DFT results

| Crystal | Space group | Case | Method | Result |
|---|---|---|---|---|
| AgLiCuS2 | I-4m2 | at 8 GPa | DFT (PBEsol) | a-axis lattice constant 3.511 Å; cell parameter along the c axis 11.48 Å; theoretical density 5.689 g/cm³; mean NN distance 2.381 Å; smallest first-neighbour distance of lithium 2.257 Å; maximum first-shell bond length around lithium 2.482 Å |
| Ga2Al2P3As | Pm | +3.6% uniaxial strain along [100] | DFT (PBEsol) | a-axis lattice constant 6.987 Å; lattice constant b 3.856 Å; cell parameter along the c axis 12.82 Å; theoretical density 3.525 g/cm³; mean NN distance 2.380 Å; smallest first-neighbour distance of gallium 2.360 Å |
| Na2VO3F | Pnma | - | PBE+U | a-axis lattice constant 7.221 Å; lattice constant b 6.030 Å; cell parameter along the c axis 9.543 Å |
| BaFe2PAs | I4mm | -3% biaxial strain in the (110) plane | DFT (PBEsol) | a-axis lattice constant 3.808 Å; cell parameter along the c axis 11.90 Å; theoretical density 6.840 g/cm³; mean NN distance 2.395 Å; smallest first-neighbour distance of barium 3.205 Å; maximum first-shell bond length around barium 4.114 Å |